First-principles data

Q: What does r2SCAN meta-GGA give for Os2TiAl (Fm-3m)?
A: The minimum over directions of the r2SCAN phonon-limited resistivity ρ at 300 K is 16.63 μΩ·cm, the r2SCAN electrical resistivity anisotropy ratio (max/min) is 1, the Ziman resistivity ρe-ph at T = 77 K (r²SCAN) is 2.31 μΩ·cm, the r2SCAN relative temperature coefficient of the electron-phonon resistivity, d(ln ρ)/dT, at 300 K is 0.37 % per K, the τ_Drude (300 K, r2SCAN) is 12.8 fs and the Drude plasma frequency calculated with r2SCAN is 4.79 eV.

Q: What does r2SCAN meta-GGA give for ThGaAl (P-6m2)?
A: The minimum over directions of the r2SCAN phonon-limited resistivity ρ at 300 K is 28.17 μΩ·cm, the r2SCAN electrical resistivity anisotropy ratio (max/min) is 1.27, the Ziman resistivity ρe-ph at T = 77 K (r²SCAN) is 5.02 μΩ·cm, the r2SCAN relative temperature coefficient of the electron-phonon resistivity, d(ln ρ)/dT, at 300 K is 0.37 % per K, the Drude transport lifetime τtr at T = 300 K is 40.3 fs and the Drude plasma frequency calculated with r2SCAN is 2.00 eV.

Task: estimate the r2SCAN meta-GGA result for LaThB4C4 (P4/m).
Answer: minimum over directions of the r2SCAN phonon-limited resistivity ρ at 300 K 22.01 μΩ·cm, r2SCAN electrical resistivity anisotropy ratio (max/min) 1.25, Ziman resistivity ρe-ph at T = 77 K (r²SCAN) 1.80 μΩ·cm, r2SCAN relative temperature coefficient of the electron-phonon resistivity, d(ln ρ)/dT, at 300 K 0.462 % per K, τ_Drude (300 K, r2SCAN) 9.7 fs and Drude plasma frequency calculated with r2SCAN 4.61 eV

Task: estimate the r2SCAN meta-GGA result for ScHfTcPt (F-43m).
Answer: minimum over directions of the r2SCAN phonon-limited resistivity ρ at 300 K 9.01 μΩ·cm, r2SCAN electrical resistivity anisotropy ratio (max/min) 1, Ziman resistivity ρe-ph at T = 77 K (r²SCAN) 1.39 μΩ·cm, r2SCAN relative temperature coefficient of the electron-phonon resistivity, d(ln ρ)/dT, at 300 K 0.364 % per K, τ_Drude (300 K, r2SCAN) 51.8 fs and Drude plasma frequency calculated with r2SCAN 3.24 eV